DFT results

Compound & Symmetry & System & Theory & Remark & Result \\
\hline
cubic IrAl & Pm3̄m, no. 221 & slip by 1/2[1-11] on (110), 3% tensile strain normal to the plane, including the work done against the constant normal stress & LDA on r²SCAN geometries & not checked against measurements; the energy rises all the way to the end & unstable stacking fault energy γ_usf with relaxation only normal to the slip plane 984 mJ/m² \\
gaseous SiHMe2Cl & - & name: chlorodimethylsilane & B2GP-PLYP-D3(BJ)//ωB97X-D3(BJ) & the ion is at best metastable & electron affinity (adiabatic) -0.80 eV \\
ZrNiP2 & P4/nmm & r2SCAN structure & PBEsol + Boltzmann transport with a constant mean free path & not checked against measurements & transverse orbital magnetoresistance ratio averaged over three axes for field times mean free path of 100 T nm 2.8 %; transverse orbital magnetoresistance ratio averaged over three axes for field times mean free path of 1000 T nm 78 %; longitudinal orbital MR ratio [ρ(B) − ρ(0)]/ρ(0) at Bℓ = 100 T nm, three-axis mean 1.7 %; longitudinal orbital MR ratio [ρ(B) − ρ(0)]/ρ(0) at Bℓ = 1000 T nm, three-axis mean 20 % \\
tetragonal (P42/nmc) HfO2 with Al on 6.25% of the cation sites and compensating vacancies on 1.56% of the O sites & - & clamped to the polar phase's (001) plane at +3% biaxial strain, in its own lowest orientation, one quasi-random Hf30Al2O63 cell & r²SCAN+rVV10 & this method missed its lab check; the tetragonal cell is distorted, and is tetragonal only on average & tr(ε^S)/3 (static, relative) 24.3; ε⊥ at constant strain (4-fold axis in-plane) 26.8; lowest principal clamped static permittivity ε^S 17.4; intermediate principal clamped static permittivity ε^S 24.0; maximum principal static dielectric constant, strain-clamped 31.5 \\
the gas-phase ion-pair formation e⁻ + HfCl(NH2) → HfCl⁺ + NH2⁻ + e⁻ & - & - & ωB97M-V//ωB97X-D3(BJ) & not checked against measurements; the spin-orbit correction may lower a closed shell slightly too much; spin-contaminated & thermochemical reaction threshold ΔE(0 K) 10.86 eV \\
SiF₃-OSi(OH)F₂ (solvent: water) & - & reactant state, dash marks the bond to be attacked & ωB97M-V/SMD//B3LYP-D4 & - & Wiberg bond index of the Si–O bond to the leaving group 0.75; q_IAO(central Si) 2.18 e; net atomic charge of the leaving O from IAO population analysis -1.03 e; energy of the highest occupied molecular orbital -12.873 eV; energy of the lowest unoccupied molecular orbital (which may be diffuse) 0.439 eV \\
4H-SiC & P6₃mc, no. 186 & substitutional Co on the C site (Co_C), site 2a, first coordination shell 4 × Si, average site–Si distance 1.89 Å & DD-RSH-CAM & - & minimum Co–C interatomic distance in charge state 0 2.09 Å; Co dopant offset from the lattice site at q = 0 1.54 Å; minimum Co–C interatomic distance in charge state -1 2.05 Å; Co dopant offset from the lattice site at q = -1 1.57 Å \\
5-atom Ti cluster on the bare MgO(100) surface & - & unreacted with the surface & rev-vdW-DF2 & the same calculation in r2SCAN+rVV10 missed its lab check & energy of the heaped or upright form less the flat-lying form -1.26 eV \\
O in place of one Si atom in the top plane of the Ru/Si-terminated CsCl-type RuSi(110) surface & - & oxygen relaxes away from the ideal site & rev-vdW-DF2 & this method missed its lab check on pure metals; metastable, as the impurity lies lower away from the site & substitution energy of O for Si (O referenced to gas-phase H₂O minus H₂, Si to solid Si) 2.15 eV; seg. energy (ref. like site at depth 4.2 Å, negative favors this site) -1.30 eV \\
amorphous InGaZnO4 (cooled at 270 K/ps) & - & Ga atom (neighbours O at 1.82, 1.82, 1.84 and 1.92 Å; nearest metal In at 3.01 Å; 5.07 Å from the defect) at an O vacancy holding one H (charge 0; as H on metal; the missing O was bonded to 2 In and 2 Zn; nearest metals Zn at 1.9 Å, In at 2.0 Å, In at 2.5 Å, Zn at 2.8 Å and In at 3.5 Å) & LAK on r²SCAN geometries & a learned potential made the glass; this form is never the stable one in HSE06 & integrated s spin density within the atom's PAW sphere 0.001 electrons; p-electron spin moment of the atom within its PAW sphere 0.002 electrons; nd↑ − nd↓ in the atom's PAW sphere 0.001 electrons \\
amorphous In-Ga-Zn oxide (In:Ga:Zn = 1:3:6) & - & O atom (bonded to 1 Ga and 2 Zn; 3.70 Å from the defect) at an O vacancy holding two H (charge +2; as one H on metal and a hydroxyl; the missing O was bonded to 1 In, 1 Ga and 2 Zn; nearest metals Ga at 1.9 Å, Zn at 2.0 Å, Zn at 2.2 Å, In at 3.1 Å and Ga at 3.5 Å) & r2SCAN & not checked against measurements; a learned potential made the glass; without the cell's charged background, about 0.2 eV higher per unit of positive charge; with the core hole its sign may differ & initial-state O 1s core-level shift (CLS) from the mean O binding energy in the defect-free film 0.65 eV; initial-state chemical shift of the O 1s XPS binding energy from the same atom's defect-free value 0.31 eV \\
amorphous HfO₂ with 6.7×10¹⁴ OH/cm² & - & hexamethyldisilazane adsorbed, 1.19 nm² supercell, gas pressure 10 Pa & transition-state theory on rev-vdW-DF2//r²SCAN+rVV10 & not checked against measurements; one patch of a glass that a learned potential made & log10 of the equilibrium fractional coverage by the intact molecule at 250 °C, ignoring reactions -6.7 \\
hydroxylated monoclinic ZrO2(-111), with 4.5 bridging OH per nm² & - & reaction O-H* + HfCp2Cl2 → O-Hf(C5H5)Cl2* + CpH (HfCp2Cl2 = dichlorobis(cyclopentadienyl)hafnium), 1.33 nm² cell & r²SCAN+rVV10 & other bonds change too & r(Hf–O) for the bond formed, product structure 1.89 Å \\
gas-phase dissociation IrCp2 → IrCp + Cp & - & - & r²SCAN-D4//ωB97X-D3(BJ) & not checked against measurements & D_0 4.43 eV \\
pair of neutral Kr and Hg atoms in vacuum & - & lowest state found, impact parameter b = 0, vs. Ecm & scalar-relativistic MP2 & not checked against measurements & apsis of the collision at 1 eV 2.570 Å; apsis of the collision at 3 eV 2.223 Å; apsis of the collision at 10 eV 1.845 Å; apsis of the collision at 30 eV 1.529 Å; apsis of the collision at 100 eV 1.216 Å; apsis of the collision at 300 eV 0.963 Å \\
amorphous SiO2 with 4.1 OH per nm² & - & ethanol adsorbed, 1.45 nm² cell, gas at 10 Pa & transition-state theory on rev-vdW-DF2//r²SCAN+rVV10 & not checked against measurements; one patch of a glass that a learned potential made; the slab has a lower form & log10 of the equilibrium fractional coverage by the intact molecule at 250 °C, ignoring reactions -4.0 \\